orthorhombic Bi2 In3 Sn2 (Immm); r²SCAN+rVV10; interband ε2 (0.5 eV) 106; interband ε2 (0.75 eV) 83; interband ε2 (1 eV) 60; interband ε2 (1.25 eV) 47; interband ε2 (1.5 eV) 37; interband ε2 (2 eV) 24
tetragonal As2 Ca2 Pd5 (P4/mmm); DFT-r2SCAN; interband ε2 (3 eV) 8.8; interband ε2 (5 eV) 4.8
orthorhombic Ir1 N2 Pt1 Sr2 (Pmmm); DFT-r2SCAN; interband ε2 (0.5 eV) 22; interband ε2 (0.75 eV) 12; interband ε2 (1 eV) 7.9; interband ε2 (1.25 eV) 6.9; interband ε2 (1.5 eV) 4.4; interband ε2 (2 eV) 4.0
monoclinic As1 Ge1 Te2 Y4 (P2/m); r²SCAN+rVV10; interband ε2 (0.5 eV) 1.5; interband ε2 (0.75 eV) 0.39; interband ε2 (1 eV) 0.46; interband ε2 (1.25 eV) 2.0; interband ε2 (1.5 eV) 6.0; interband ε2 (2 eV) 8.8
tetragonal ordered Ba$_{0.2}$Ca$_{0.8}$Pd (P4/mmm); DFT-r2SCAN; interband ε2 (0.5 eV) 45; interband ε2 (0.75 eV) 38; interband ε2 (1 eV) 45; interband ε2 (1.25 eV) 37; interband ε2 (1.5 eV) 26; interband ε2 (2 eV) 9.8
tetragonal Mo1 W2 (I4/mmm); DFT-r2SCAN; interband ε2 (0.5 eV) 20; interband ε2 (0.75 eV) 25; interband ε2 (1 eV) 21; interband ε2 (1.25 eV) 17; interband ε2 (1.5 eV) 19; interband ε2 (2 eV) 28
CsCl-type RuGa; DFT-r2SCAN; interband ε2 (0.5 eV) 30; interband ε2 (0.75 eV) 9.1; interband ε2 (1 eV) 4.1; interband ε2 (1.25 eV) 2.2; interband ε2 (1.5 eV) 1.6; interband ε2 (2 eV) 3.6
orthorhombic Rh1 Ru5 Y6 (Immm); DFT-r2SCAN; interband ε2 (0.5 eV) 31; interband ε2 (0.75 eV) 14; interband ε2 (1 eV) 11; interband ε2 (1.25 eV) 9.4; interband ε2 (1.5 eV) 9.9; interband ε2 (2 eV) 11
orthorhombic La1 Te6 Y1 (Amm2); r²SCAN+rVV10; interband ε2 (0.5 eV) 34; interband ε2 (0.75 eV) 30; interband ε2 (1 eV) 11; interband ε2 (1.25 eV) 5.5; interband ε2 (1.5 eV) 3.5; interband ε2 (2 eV) 2.4
rhombohedral B1 Pd6 Sr2 Zn1 (R-3m); DFT-r2SCAN; interband ε2 (0.5 eV) 17; interband ε2 (0.75 eV) 14; interband ε2 (1 eV) 23; interband ε2 (1.25 eV) 22; interband ε2 (1.5 eV) 23; interband ε2 (2 eV) 23
tetragonal ordered Hf$_{1.5}$Zr$_{0.5}$Rh (P4/mmm); DFT-r2SCAN; interband ε2 (3 eV) 11; interband ε2 (5 eV) 13
orthorhombic Ca1 Ga2 Ge1 Pd1 (Imm2); DFT-r2SCAN; interband ε2 (3 eV) 16; interband ε2 (5 eV) 7.4
Ti2Pd8P (Immm); DFT-r2SCAN; interband ε2 (3 eV) 21; interband ε2 (5 eV) 7.8
monoclinic Ca1 Ga1 Pt1 Sn1 (C2/m); DFT-r2SCAN; interband ε2 (3 eV) 12; interband ε2 (5 eV) 7.7
triclinic F1 H1 Se1 (P1); r²SCAN+rVV10; interband ε2 (0.5 eV) 20; interband ε2 (0.75 eV) 14; interband ε2 (1 eV) 11; interband ε2 (1.25 eV) 9.2; interband ε2 (1.5 eV) 9.3; interband ε2 (2 eV) 13
hexagonal Hg2 Yb1 (P6/mmm); DFT-r2SCAN; interband ε2 (0.5 eV) 91; interband ε2 (0.75 eV) 63; interband ε2 (1 eV) 47; interband ε2 (1.25 eV) 32; interband ε2 (1.5 eV) 23; interband ε2 (2 eV) 15
hexagonal Al3 Ge2 Sr3 Zn1 (P-62m); DFT-r2SCAN; interband ε2 (0.5 eV) 17; interband ε2 (0.75 eV) 14; interband ε2 (1 eV) 37; interband ε2 (1.25 eV) 42; interband ε2 (1.5 eV) 32; interband ε2 (2 eV) 23
NaTl (Fd-3m); DFT-r2SCAN; interband ε2 (0.5 eV) 36; interband ε2 (0.75 eV) 28; interband ε2 (1 eV) 24; interband ε2 (1.25 eV) 30; interband ε2 (1.5 eV) 36; interband ε2 (2 eV) 23
monoclinic Ba1 Ca2 Ge2 (P2$_{1}$/m); DFT-r2SCAN; interband ε2 (0.5 eV) 3.0; interband ε2 (0.75 eV) 2.8; interband ε2 (1 eV) 2.4; interband ε2 (1.25 eV) 4.7; interband ε2 (1.5 eV) 8.5; interband ε2 (2 eV) 14
Zr2ZnAl3 (P63/mmc); DFT-r2SCAN; interband ε2 (3 eV) 17; interband ε2 (5 eV) 13
tetragonal Al2 Ge1 Ni5 (I4/mmm); DFT-r2SCAN; interband ε2 (0.5 eV) 56; interband ε2 (0.75 eV) 58; interband ε2 (1 eV) 60; interband ε2 (1.25 eV) 35; interband ε2 (1.5 eV) 23; interband ε2 (2 eV) 17
cubic Ba1 Ni1 Zn3 (Pm-3m); DFT-r2SCAN; interband ε2 (3 eV) 11; interband ε2 (5 eV) 7.1
La5Sb3Br (P63/mcm); r²SCAN+rVV10; interband ε2 (0.5 eV) 54; interband ε2 (0.75 eV) 32; interband ε2 (1 eV) 21; interband ε2 (1.25 eV) 12; interband ε2 (1.5 eV) 8.3; interband ε2 (2 eV) 5.6
cubic Ba1 Ir1 Zn3 (Pm-3m); DFT-r2SCAN; interband ε2 (3 eV) 7.9; interband ε2 (5 eV) 8.2
orthorhombic Hf1 N6 Zr4 (Cmcm); DFT-r2SCAN; interband ε2 (0.5 eV) 30; interband ε2 (0.75 eV) 18; interband ε2 (1 eV) 18; interband ε2 (1.25 eV) 11; interband ε2 (1.5 eV) 4.7; interband ε2 (2 eV) 2.9
D019 TiAl$_{3}$; DFT-r2SCAN; interband ε2 (3 eV) 22; interband ε2 (5 eV) 18
monoclinic Al1 Ca2 In3 Ir2 (Cm); DFT-r2SCAN; interband ε2 (0.5 eV) 52; interband ε2 (0.75 eV) 34; interband ε2 (1 eV) 27; interband ε2 (1.25 eV) 22; interband ε2 (1.5 eV) 16; interband ε2 (2 eV) 14
tetragonal Cu2 La2 Y1 (P4/mbm); DFT-r2SCAN; interband ε2 (3 eV) 7.9; interband ε2 (5 eV) 5.4
Pd3CuAl4 (R3); DFT-r2SCAN; interband ε2 (3 eV) 17; interband ε2 (5 eV) 6.4
TaV3Mn4 (Pmmm); DFT-r2SCAN; interband ε2 (3 eV) 22; interband ε2 (5 eV) 11
orthorhombic Ca3 Ge7 Rh2 (Cmmm); DFT-r2SCAN; interband ε2 (0.5 eV) 85; interband ε2 (0.75 eV) 48; interband ε2 (1 eV) 33; interband ε2 (1.25 eV) 27; interband ε2 (1.5 eV) 22; interband ε2 (2 eV) 14
cubic Fe1 Ge1 O6 Sr2 (Fm-3m); r²SCAN+U; interband ε2 (0.5 eV) 22; interband ε2 (0.75 eV) 16; interband ε2 (1 eV) 6.1; interband ε2 (1.25 eV) 5.4; interband ε2 (1.5 eV) 3.6; interband ε2 (2 eV) 1.6